| Crystal | Symmetry | Functional | E_form [eV atom⁻¹] |
|---|---|---|---|
| CaCo4In6 | I-42m, tetragonal | r2SCAN meta-GGA | -0.09 |
| AlCu2La2Mg3 | Cm, monoclinic | r2SCAN meta-GGA | -0.22 |
| AuNi3Sc4 | R-3m, rhombohedral | r2SCAN meta-GGA | -0.54 |
| Ba6As3N | R-3 | r²SCAN+rVV10 | -1.12 |
| ordered NbW1.5Mo0.5 | Imma, orthorhombic | r2SCAN meta-GGA | -0.05 |
| Bi2Co2O7 | Fd-3m, cubic | r²SCAN+U | -1.05 |
| CaMg3Rh | P2_1/m, monoclinic | r2SCAN meta-GGA | -0.26 |
| AgOSc3 | Pm-3m, cubic | r2SCAN meta-GGA | -1.44 |
| Ca2Cu4GaSi3 | P4mm | r2SCAN meta-GGA | -0.40 |
| Cs4CaZn3F12 | R-3m | r2SCAN meta-GGA | -3.04 |
| InMg2MoO6 | P1, triclinic | r²SCAN+U | -2.38 |
| Al3Fe2 | I4/mmm, tetragonal | r2SCAN meta-GGA | -0.20 |
| CuCr5S8 | F-43m | r2SCAN meta-GGA | -0.95 |
| Cu2ZnInS4 | I-42m | r2SCAN meta-GGA | -0.63 |
| Br6MgNpTl | P-31c, trigonal | r²SCAN+U | -1.64 |
| Ti3InN | Cmcm | r2SCAN meta-GGA | -1.00 |